{"compound": "Hf2TaMoSi2", "space_group": "Pmc21", "system": "(010) facet, 16.5 Å slab", "method": "vdW-DF-cx", "D(E) averaged from about 0.2 eV below to about 0.2 eV above EF [states/eV per atom]": 0.471}
{"compound": "Zr2InAl", "space_group": "Pmmm", "system": "(110) facet, 10.0 Å slab", "method": "HSE03", "D(E) averaged from about 0.2 eV below to about 0.2 eV above EF [states/eV per atom]": 0.704}
{"compound": "Hf6CuAs2", "space_group": "P-62m", "method": "r2SCAN", "D(E) averaged from about 0.2 eV below to about 0.2 eV above EF [states/eV per atom]": 0.641}
{"compound": "Pt2Pd8Sn", "space_group": "C2/m", "system": "(001) facet, 5.9 Å slab", "method": "r2SCAN", "D(E) averaged from about 0.2 eV below to about 0.2 eV above EF [states/eV per atom]": 1.251}
{"compound": "LaRh2NiGa4", "space_group": "R-3m", "system": "(10-10) surface, 6.0 Å film", "method": "HSE06", "D(E) averaged from about 0.2 eV below to about 0.2 eV above EF [states/eV per atom]": 0.469}
{"compound": "RhCoAl2", "space_group": "Fm-3m", "system": "(110) facet, 8.2 Å slab", "method": "PBEsol", "D(E) averaged from about 0.2 eV below to about 0.2 eV above EF [states/eV per atom]": 0.575}
{"compound": "LaCoAl", "space_group": "C2/m", "method": "r2SCAN", "D(E) averaged from about 0.2 eV below to about 0.2 eV above EF [states/eV per atom]": 0.635}
{"compound": "MgYPd4Sn2", "space_group": "R-3m", "system": "(10-10) facet, 4.0 Å slab", "method": "PBEsol", "D(E) averaged from about 0.2 eV below to about 0.2 eV above EF [states/eV per atom]": 0.593}
{"compound": "Ti4Co5Ag", "space_group": "P4/mmm", "system": "(110) surface, 8.4 Å film", "method": "r2SCAN", "D(E) averaged from about 0.2 eV below to about 0.2 eV above EF [states/eV per atom]": 0.678}
{"compound": "BaAu2", "space_group": "I41/amd", "system": "(100) facet, 8.9 Å slab", "method": "HSE06", "D(E) averaged from about 0.2 eV below to about 0.2 eV above EF [states/eV per atom]": 0.382}
{"compound": "Ta5Mo2", "space_group": "C2/m", "method": "r2SCAN+SOC", "D(E) averaged from about 0.2 eV below to about 0.2 eV above EF [states/eV per atom]": 0.856}
{"compound": "NbMoSe3Te", "space_group": "Pmn21", "system": "sheet, 1L", "method": "HSE06+D3(BJ)", "D(E) averaged from about 0.2 eV below to about 0.2 eV above EF [states/eV per atom]": 0.517}